Calculations on the reaction O-AlMe2* + tBuOH → O-AlMe(OtBu)* + CH4 (co-reactant's ligand exchange; following O-H* + AlMe3 → O-AlMe2* + CH4; the grafted Al is bonded to one O and one OH of the surface) on α-cristobalite SiO2(101) with 4.9 single silanols per nm² (1.63 nm² cell) with r2SCAN+rVV10 (remark: this method missed its lab check on barriers) yield an E(TS) − E(adsorbed reactants) of 0.80 eV, an ETS relative to the separated reactants of -0.38 eV and an Ea,rev (from adsorbed products) of 1.11 eV.

Calculations on the etch step (*Ge)2(*GeCl)GeCl + Br2(g) → (*Ge)2GeBrCl + *GeBrCl (Br2 breaking the Ge-Ge dimer bond) on Ge(100)-(2×1), with one Cl on each dimer atom (1.28 nm² cell) with RPBE//r2SCAN+rVV10 (remark: r2SCAN+rVV10 missed its lab check on barriers; a lower path may exist) yield an E(TS) − E(adsorbed reactants) of 1.15 eV, a barrier height relative to the separated reactants of 1.28 eV and a back-reaction barrier of 0.77 eV.